Computed values

TM predicts that a neutral indium-on-ytterbium antisite (In_Yb) in YbCoIn5 (space group P4/mmm) (28-atom supercell, referenced to the pure elements) (remark: doubtful: it includes the strain energy of another functional's geometry) has a formation energy E_f of 2.9 eV. GGA-PBEsol predicts that a neutral O vacancy (next to 1 Fe and 1 Ta) in Pb2FeTaO6 (space group Amm2) (30-atom cell, from the pure elements) (remark: not the ground state) has a formation energy E_f of 3.4 eV. GGA-PBEsol gives a neutral La vacancy in La2PtPdP2 (space group P-6m2) (24-atom cell, from the pure elements) a formation energy E_f of 4.7 eV. MACE-MPA-0+D3(BJ) (machine-learned potential) predicts that a neutral Sn-on-S antisite (site 1 of 5) in Mo3SnS5Se3 (space group P3m1) (36-atom cell, from the pure elements) has a formation energy E_f of 2.4 eV. SevenNet-l3i5 (machine-learned potential) gives a neutral Zr-on-Sn antisite (site 1 of 2) in ZrTaSn2S8 (space group P2/m) (24-atom cell, from the pure elements) (remark: doubtful: it includes the strain energy of another functional's geometry) a formation energy E_f of -3.3 eV. PET-MAD-S 1.6 (machine-learned potential) gives a neutral Sn vacancy (site 1 of 4) in Sn4Ge4SeTe7 (space group P1) (32-atom cell, from the pure elements) a formation energy E_f of 0.2 eV. HSE06 hybrid DFT gives a neutral missing cadmium atom (v_Cd) in Mg4CdZnSe6 (space group P2/m) (48-atom supercell, referenced to the pure elements) (remark: doubtful: it includes the strain energy of another functional's geometry) a formation energy E_f of 3.5 eV. MACE-MPA-0 (machine-learned potential) gives a neutral copper self-interstitial (Cu_i) in CaMg2Cu2 (space group I4/mmm) (25-atom supercell, referenced to the pure elements) a formation energy E_f of 0.9 eV. optB88-vdW predicts that a neutral missing germanium atom (v_Ge) in ordered Sn0.125Ge0.125Si0.75 (space group P3m1) (32-atom supercell, referenced to the pure elements) (remark: doubtful: it includes the strain energy of another functional's geometry) has a formation energy E_f of 2.9 eV. GGA-PBEsol gives a neutral Ge vacancy in HfGeSiN4 (space group I212121) (28-atom cell, from the pure elements) (remark: doubtful: the cell, or its vacuum, may be too small for this result) a formation energy E_f of 5.4 eV. rVV10 predicts that a neutral carbon self-interstitial (C_i) in Nb2WCrC2 (space group P4mm) (24-atom supercell, referenced to the pure elements) (remark: doubtful: it includes the strain energy of another functional's geometry) has a formation energy E_f of 1.4 eV. DFT-LDA gives a neutral osmium-on-lithium antisite (Os_Li) (6-fold site) in Li4OsH6 (space group R-3c) (44-atom supercell, referenced to the pure elements) (remark: doubtful: it includes the strain energy of another functional's geometry) a formation energy E_f of 4.4 eV.